{"compound": "amorphous In-Ga mixed oxide with a molar In-to-Ga ratio of 1:2", "system": "In atom (bonded to 5 O at 2.08 to 2.21 Å), defect-free, melt-quenched sample 8", "method": "r2SCAN", "remark": "such values missed their lab check, which had only other elements; a learned potential made the glass", "C_Q(¹¹⁵In) [MHz]": 173, "EFG asymmetry parameter η": 0.89}
{"compound": "In2O3 in the amorphous phase", "system": "In atom (bonded to 5 O and 1 H; to 5 O without the defect; 2.18 Å from the defect) at an O vacancy with one H 2.5 Å away (charge -1; as H on metal; the missing O was bonded to 3 In; the metals nearest to the vacant site are In at 1.7 Å, In at 2.0 Å, In at 2.5 Å, In at 3.3 Å and In at 4.0 Å)", "method": "HSE06 on r2SCAN geometries", "remark": "such values missed their lab check, which had only other elements; a learned potential made the glass; it may ionize in a larger cell; metals trap two of the electrons, and in HSE06 such forms are almost never as stable as charge +1", "C_Q(¹¹⁵In) [MHz]": -139}
{"compound": "amorphous phase of In-Ga-Zn-O with 3:2:1 cation stoichiometry", "system": "In atom (bonded to 5 O; 3.91 Å from the defect) at an O vacancy holding one H (charge -1; as H on metal; the missing O was bonded to 1 In and 2 Ga; nearest metals Ga at 1.8 Å, In at 2.4 Å, Ga at 2.8 Å, In at 3.4 Å and Ga at 3.5 Å)", "method": "HSE06 on r2SCAN geometries", "remark": "such values missed their lab check, which had only other elements; a learned potential made the glass; it may ionize in a larger cell; metals trap two of the electrons, and in HSE06 such forms are almost never as stable as charge +1", "C_Q(¹¹⁵In) [MHz]": 254}
{"compound": "amorphous In-Ga oxide (In:Ga = 2:1)", "system": "In atom (bonded to 6 O; to 7 O without the defect; 2.51 Å from the defect) at an O vacancy (charge +2; the missing O was bonded to 4 In; nearest metals In at 1.8 Å, In at 2.3 Å, In at 2.5 Å, In at 2.8 Å and Ga at 3.5 Å)", "method": "LAK on r2SCAN geometries", "remark": "such values missed their lab check, which had only other elements; a learned potential made the glass; includes a lasting rearrangement of the glass", "C_Q(¹¹⁵In) [MHz]": 151}
{"compound": "amorphous phase of In-Ga-Zn-O with 4:1:1 cation stoichiometry", "system": "In atom (bonded to 6 O at 2.08 to 2.31 Å), defect-free, melt-quenched sample 7", "method": "r2SCAN", "remark": "such values missed their lab check, which had only other elements; a learned potential made the glass", "C_Q(¹¹⁵In) [MHz]": -223, "EFG asymmetry parameter η": 0.59}
{"compound": "amorphous phase of In-Ga-Zn-O with 1:1:2 cation stoichiometry", "system": "In atom (bonded to 5 O; 3.01 Å from the defect) at an O vacancy holding one H (charge -1; as H on metal; the missing O was bonded to 1 Ga and 2 Zn; nearest metals Zn at 1.6 Å, Ga at 1.7 Å, Zn at 2.1 Å, Zn at 3.2 Å and Ga at 3.3 Å)", "method": "HSE06 on r2SCAN geometries", "remark": "such values missed their lab check, which had only other elements; a learned potential made the glass; it may ionize in a larger cell; metals trap two of the electrons, and in HSE06 such forms are almost never as stable as charge +1", "C_Q(¹¹⁵In) [MHz]": -115}
{"compound": "a-InGaZnO4 obtained at a quenching rate of 3 K ps⁻¹", "system": "In atom (with a share of the trapped electrons; neighbours O at 2.09, 2.17 and 2.18 Å; nearest metal In at 2.84 Å; 2.15 Å from the defect) at an O vacancy holding one H (charge -1; as H on metal; the missing O was bonded to 2 In and 2 Zn; nearest metals In at 1.7 Å, Zn at 1.9 Å, In at 2.1 Å, Zn at 2.4 Å and Ga at 3.4 Å)", "method": "HSE06 on r2SCAN geometries", "remark": "such values missed their lab check, which had only other elements; a learned potential made the glass; it may ionize in a larger cell; metals trap two of the electrons, and in HSE06 such forms are almost never as stable as charge +1", "C_Q(¹¹⁵In) [MHz]": 338, "EFG asymmetry parameter η": 0.74}
{"compound": "amorphous phase of In-Ga-Zn-O with 2:1:3 cation stoichiometry", "system": "In atom (bonded to 4 O; to 5 O without the defect; 2.46 Å from the defect) at an O vacancy (charge +2; the missing O was bonded to 2 In and 1 Zn; nearest metals In at 2.3 Å, In at 2.5 Å, Zn at 2.8 Å, Ga at 2.9 Å and Ga at 3.0 Å)", "method": "HSE06 on r2SCAN geometries", "remark": "such values missed their lab check, which had only other elements; a learned potential made the glass", "C_Q(¹¹⁵In) [MHz]": 258}
{"compound": "amorphous phase of In-Ga-Zn-O with 2:3:1 cation stoichiometry", "system": "In atom (bonded to 5 O; 2.70 Å from the defect) at interstitial H (charge +1; as a hydroxyl; nearest metals Zn at 2.5 Å, Ga at 2.6 Å, In at 2.6 Å, In at 2.7 Å and In at 2.7 Å)", "method": "HSE06 on r2SCAN geometries", "remark": "such values missed their lab check, which had only other elements; a learned potential made the glass", "C_Q(¹¹⁵In) [MHz]": 120}
{"compound": "amorphous phase of In-Ga-Zn-O with 2:1:2 cation stoichiometry", "system": "In atom (bonded to 5 O at 2.04 to 2.29 Å), defect-free, melt-quenched sample 5", "method": "HSE06 on r2SCAN geometries", "remark": "such values missed their lab check, which had only other elements; a learned potential made the glass", "C_Q(¹¹⁵In) [MHz]": 201}
{"compound": "amorphous In-Zn mixed oxide with a molar In-to-Zn ratio of 1:1", "system": "In atom (bonded to 6 O; 2.65 Å from the defect) at interstitial H (charge -1; as a hydroxyl; nearest metals In at 2.5 Å, In at 2.7 Å, In at 2.8 Å, In at 2.8 Å and In at 3.1 Å)", "method": "LAK on r2SCAN geometries", "remark": "such values missed their lab check, which had only other elements; a learned potential made the glass; it may ionize in a larger cell; metals trap two of the electrons, and in HSE06 such forms are almost never as stable as charge +1", "C_Q(¹¹⁵In) [MHz]": 141}
{"compound": "amorphous In-Zn oxide (In:Zn = 1:5)", "system": "In atom (bonded to 5 O at 2.13 to 2.18 Å), defect-free, quenched sample 4", "method": "HSE06 on r2SCAN geometries", "remark": "such values missed their lab check, which had only other elements; a learned potential made the glass", "C_Q(¹¹⁵In) [MHz]": 166}
{"compound": "amorphous In-Zn mixed oxide with a molar In-to-Zn ratio of 5:1", "system": "In atom (bonded to 5 O; 3.53 Å from the defect) at interstitial H (charge -1; as H on metal; nearest metals In at 1.8 Å, In at 1.9 Å, Zn at 2.2 Å, Zn at 3.5 Å and In at 3.5 Å)", "method": "HSE06 on r2SCAN geometries", "remark": "such values missed their lab check, which had only other elements; a learned potential made the glass; usually not the lowest form at this charge; the sign means little, as η is near 1", "C_Q(¹¹⁵In) [MHz]": -128}
{"compound": "amorphous phase of In-Ga-Zn-O with 10:1:1 cation stoichiometry", "system": "In atom (bonded to 5 O at 2.03 to 2.30 Å), defect-free, melt-quenched sample 7", "method": "r2SCAN", "remark": "such values missed their lab check, which had only other elements; a learned potential made the glass", "C_Q(¹¹⁵In) [MHz]": 294, "EFG asymmetry parameter η": 0.28}
{"compound": "amorphous In-Ga mixed oxide with a molar In-to-Ga ratio of 3:1", "system": "In atom (bonded to 5 O; to 6 O without the defect; 3.42 Å from the defect) at an O vacancy (charge +2; the missing O was bonded to 2 In and 1 Ga; nearest metals In at 2.3 Å, Ga at 2.3 Å, In at 2.4 Å, Ga at 3.2 Å and In at 3.4 Å)", "method": "HSE06 on r2SCAN geometries", "remark": "such values missed their lab check, which had only other elements; a learned potential made the glass; includes a lasting rearrangement of the glass", "C_Q(¹¹⁵In) [MHz]": -266}
{"compound": "amorphous In-Ga mixed oxide with a molar In-to-Ga ratio of 1:1", "system": "In atom (bonded to 5 O; 2.76 Å from the defect) at interstitial H (charge -1; as a hydroxyl; nearest metals In at 2.5 Å, In at 2.5 Å, In at 2.6 Å, In at 2.8 Å and Ga at 3.0 Å)", "method": "r2SCAN", "remark": "such values missed their lab check, which had only other elements; a learned potential made the glass; metals trap two of the electrons, and in HSE06 such forms are almost never as stable as charge +1; includes a lasting rearrangement of the glass; the sign means little, as η is near 1", "C_Q(¹¹⁵In) [MHz]": -154, "EFG asymmetry parameter η": 0.99}
{"compound": "amorphous In-Ga mixed oxide with a molar In-to-Ga ratio of 1:5", "system": "In atom (bonded to 5 O and 1 H; to 6 O without the defect; 1.86 Å from the defect) at an O vacancy holding one H (charge -1; as H on metal; the missing O was bonded to 1 In and 2 Ga; nearest metals Ga at 1.3 Å, Ga at 2.0 Å, In at 2.2 Å, Ga at 3.5 Å and Ga at 3.6 Å)", "method": "HSE06 on r2SCAN geometries", "remark": "such values missed their lab check, which had only other elements; a learned potential made the glass; metals trap two of the electrons, and in HSE06 such forms are almost never as stable as charge +1", "C_Q(¹¹⁵In) [MHz]": 260}
{"compound": "amorphous In-Zn oxide (In:Zn = 2:1)", "system": "In atom (bonded to 5 O; 3.84 Å from the defect) at an O vacancy (charge +2; the missing O was bonded to 3 In; nearest metals In at 2.3 Å, In at 2.7 Å, In at 2.8 Å, Zn at 2.9 Å and Zn at 3.0 Å)", "method": "r2SCAN", "remark": "such values missed their lab check, which had only other elements; a learned potential made the glass; includes a lasting rearrangement of the glass", "C_Q(¹¹⁵In) [MHz]": 340, "EFG asymmetry parameter η": 0.39}
{"compound": "amorphous phase of In-Ga-Zn-O with 5:1:6 cation stoichiometry", "system": "In atom (bonded to 6 O; 3.99 Å from the defect) at an O vacancy with one H 3.3 Å away (charge -1; as H on metal; the missing O was bonded to 2 In and 2 Zn; the metals nearest to the vacant site are In at 1.6 Å, Zn at 1.8 Å, Zn at 2.0 Å, Zn at 2.3 Å and Zn at 3.6 Å)", "method": "LAK on r2SCAN geometries", "remark": "such values missed their lab check, which had only other elements; a learned potential made the glass; it may ionize in a larger cell; metals trap two of the electrons, and in HSE06 such forms are almost never as stable as charge +1", "C_Q(¹¹⁵In) [MHz]": 222}
{"compound": "amorphous In-Ga-Zn oxide (In:Ga:Zn = 1:3:6)", "system": "In atom (bonded to 4 O; 3.06 Å from the defect) at an O vacancy holding one H (charge -1; as H on metal; the missing O was bonded to 4 Zn; nearest metals Zn at 1.6 Å, Zn at 1.8 Å, Zn at 1.8 Å, Zn at 2.3 Å and Zn at 3.1 Å)", "method": "LAK on r2SCAN geometries", "remark": "such values missed their lab check, which had only other elements; a learned potential made the glass; metals trap two of the electrons, and in HSE06 such forms are almost never as stable as charge +1", "C_Q(¹¹⁵In) [MHz]": 164}
{"compound": "amorphous phase of In-Ga-Zn-O with 3:1:1 cation stoichiometry", "system": "In atom (bonded to 5 O at 2.06 to 2.29 Å), defect-free, melt-quenched sample 6", "method": "HSE06 on r2SCAN geometries", "remark": "such values missed their lab check, which had only other elements; a learned potential made the glass", "C_Q(¹¹⁵In) [MHz]": 173}
{"compound": "amorphous phase of In-Ga-Zn-O with 2:1:1 cation stoichiometry", "system": "In atom (bonded to 5 O; to 6 O without the defect; 2.85 Å from the defect) at interstitial H (charge -1; as a hydroxyl; nearest metals In at 2.4 Å, Ga at 2.5 Å, In at 2.8 Å, In at 2.8 Å and In at 3.2 Å)", "method": "r2SCAN", "remark": "such values missed their lab check, which had only other elements; a learned potential made the glass; it may ionize in a larger cell; metals trap two of the electrons, and in HSE06 such forms are almost never as stable as charge +1; includes a lasting rearrangement of the glass", "C_Q(¹¹⁵In) [MHz]": -266, "EFG asymmetry parameter η": 0.87}